PBE run on Ir2TiLi in Fm-3m finished: electronic DOS in a window of about ±0.2 eV centered on the Fermi energy = 0.535 states/eV per atom, average Fermi velocity = 5.856 10⁵ m/s
r²SCAN run on rock-salt TiN in Fm-3m, +1.5% biaxial strain in the (110) plane finished: electronic DOS in a window of about ±0.2 eV centered on the Fermi energy = 0.418 states/eV per atom, average Fermi velocity = 7.179 10⁵ m/s
r²SCAN run on Ga2OTeI2 in Pmm2 finished: electronic DOS in a window of about ±0.2 eV centered on the Fermi energy = 0.124 states/eV per atom
PBE run on WSnS2Se2 in P-6m2 finished: electronic DOS in a window of about ±0.2 eV centered on the Fermi energy = 0.295 states/eV per atom
r²SCAN run on HfCdCu2O4 in P-3m1 finished: electronic DOS in a window of about ±0.2 eV centered on the Fermi energy = 0.358 states/eV per atom, spin polarization near the Fermi level = 16.46 %, maximum local spin moment = 0.045 Bohr magnetons
PBEsol run on NbTaTiC3 in I4mm, +1% uniaxial strain parallel to [110] finished: electronic DOS in a window of about ±0.2 eV centered on the Fermi energy = 0.334 states/eV per atom
SCAN run on BaCaRu2O6 in I-42m finished: electronic DOS in a window of about ±0.2 eV centered on the Fermi energy = 1.056 states/eV per atom, maximum local spin moment = 0.000 Bohr magnetons
WC run on Al6Ti2Mo in C222 finished: electronic DOS in a window of about ±0.2 eV centered on the Fermi energy = 0.933 states/eV per atom
rev-vdW-DF2 run on ZnSe (zinc selenide) in Fm-3m finished: electronic DOS in a window of about ±0.2 eV centered on the Fermi energy = 0.377 states/eV per atom, average Fermi velocity = 4.839 10⁵ m/s
r²SCAN run on Pt4GeV in P-6m2, -2.4% biaxial strain in the (0001) plane (remark: doubtful: the average over energy may be far from the value at the Fermi level itself, and can even change the other way) finished: electronic DOS in a window of about ±0.2 eV centered on the Fermi energy = 0.799 states/eV per atom
PBE run on FeLaTe3 in Pm-3m finished: electronic DOS in a window of about ±0.2 eV centered on the Fermi energy = 1.415 states/eV per atom, spin polarization near the Fermi level = -62.16 %, maximum local spin moment = 2.520 Bohr magnetons
LDA run on SnVS2Se2 in P3m1, (0001) plane strained biaxially by +0.8% finished: electronic DOS in a window of about ±0.2 eV centered on the Fermi energy = 0.438 states/eV per atom, spin polarization near the Fermi level = 72.01 %, maximum local spin moment = 1.110 Bohr magnetons, strain energy = 1.155 meV/atom, ⟨σ∥⟩ (tension positive) = 0.982 GPa